Simulation summary

Formula  Symmetry  Case  Functional  Result
scandium bismuth oxide ScBi3O6  P21/c  (010) surface, 12.3 Å thick film  hybrid DFT (HSE06)  mean distance to the nearest neighbour 2.104 Å
Fe2Co2Ni intermetallic  I4mm  (110) surface, 6.9 Å thick film  DFT (r2SCAN)  mean distance to the nearest neighbour 2.430 Å; distance between the film's outermost nuclei 5.262 Å; shortest distance between two atoms 2.390 Å
Sr2ScO3F(100)  P4/nmm  8.0 Å thick film  hybrid DFT (HSE06)  mean distance to the nearest neighbour 2.172 Å; distance between the film's outermost nuclei 6.591 Å; shortest distance between two atoms 1.930 Å
B4P2AsSb(11-20)  R3m  8.4 Å thick film  DFT (r2SCAN)  mean distance to the nearest neighbour 1.995 Å; distance between the film's outermost nuclei 7.912 Å; shortest distance between two atoms 1.905 Å